Compound; Theory; Remark; Result
amorphous HfO2/crystalline Ti3W interface, with 2 O/nm² at the interface; DFT-r2SCAN; "a learned potential made the glass; this method failed its lab check"; effective work function 3.620 eV
amorphous ZrO2/crystalline CrW interface; DFT-r2SCAN; "a learned potential made the glass; this method failed its lab check"; effective work function 3.984 eV
amorphous Al2O3/crystalline ScWN2 interface, with 2 O/nm² at the interface; DFT-r2SCAN; "a learned potential made the glass; this method failed its lab check"; effective work function 4.601 eV
amorphous ZrO2/crystalline TiN interface, with 7 O/nm² at the interface; DFT-r2SCAN; "a learned potential made the glass; this method failed its lab check"; effective work function 4.958 eV
amorphous Al2O3/Cd3Ca interface; DFT-r2SCAN; "a learned potential made the glass; this method failed a lab check: effective work function on HfO₂"; effective work function 3.527 eV
amorphous Al2O3/Mo3Ti interface; DFT-r2SCAN; "a learned potential made the glass; this method failed a lab check: effective work function on HfO₂"; effective work function 3.900 eV
amorphous HfO2/crystalline PtTa interface, with 4.5 O/nm² at the interface; DFT-r2SCAN; "a learned potential made the glass; this method failed its lab check"; effective work function 4.454 eV
amorphous HfO2/crystalline ZrN interface, with 4.5 O/nm² at the interface; DFT-r2SCAN; "a learned potential made the glass; this method failed its lab check"; effective work function 4.157 eV
amorphous HfSiO4/crystalline Zr3Nb interface; DFT-r2SCAN; "a learned potential made the glass; this method failed its lab check"; effective work function 4.022 eV
amorphous HfO2/Ru3Ni interface; DFT-r2SCAN; "a learned potential made the glass; this method failed a lab check: effective work function on HfO₂"; effective work function 4.394 eV
amorphous SiO2/CdTa interface; DFT-r2SCAN; a learned potential made the glass; "effective work function 3.672 eV; vacuum work function of the electrode cleaved from the insulator 3.827 eV; unrelaxed W_sep 0.303 J m⁻²"
amorphous HfO2/Ir3Ba interface; DFT-r2SCAN; "a learned potential made the glass; this method failed a lab check: effective work function on HfO₂"; effective work function 3.773 eV
amorphous ZrO2/Al3Cd interface; DFT-r2SCAN; "a learned potential made the glass; this method failed a lab check: effective work function on HfO₂"; effective work function 3.611 eV
largely disordered AlY on amorphous ZrO2; DFT-r2SCAN; "a learned potential made the glass; this method failed its lab check"; effective work function 3.388 eV
amorphous ZrO2/crystalline Zr3NbN4 interface; DFT-r2SCAN; "a learned potential made the glass; this method failed its lab check"; effective work function 3.522 eV
amorphous ZrO2/crystalline Nb3W interface, with 2 O/nm² at the interface; DFT-r2SCAN; "a learned potential made the glass; this method failed its lab check"; effective work function 3.691 eV
amorphous ZrO2/crystalline Ni3Os interface; DFT-r2SCAN; "a learned potential made the glass; this method failed its lab check"; effective work function 4.655 eV
amorphous HfSiO4/Ni3Ir interface; DFT-r2SCAN; "a learned potential made the glass; this method failed a lab check: effective work function on HfO₂"; effective work function 4.605 eV
amorphous HfO2/crystalline Nb interface, with 2 O/nm² at the interface; DFT-r2SCAN; "a learned potential made the glass; this method failed its lab check"; effective work function 3.760 eV
amorphous ZrO2/crystalline CrNi interface, with 2 O/nm² at the interface; DFT-r2SCAN; "a learned potential made the glass; this method failed its lab check"; effective work function 4.286 eV
amorphous ZrO2/Ag3Mo interface; DFT-r2SCAN; "a learned potential made the glass; this method failed a lab check: effective work function on HfO₂"; effective work function 4.028 eV
amorphous SiO2/Pt3Ru interface; DFT-r2SCAN; a learned potential made the glass; "effective work function 5.025 eV; vacuum work function of the electrode cleaved from the insulator 5.286 eV; unrelaxed W_sep 0.482 J m⁻²"
amorphous ZrO2/crystalline Zr3TiN4 interface, with 2 O/nm² at the interface; DFT-r2SCAN; "a learned potential made the glass; this method failed its lab check"; effective work function 3.925 eV
amorphous Al2O3/crystalline MoPt interface, with 7 O/nm² at the interface; DFT-r2SCAN; "a learned potential made the glass; this method failed its lab check"; effective work function 5.960 eV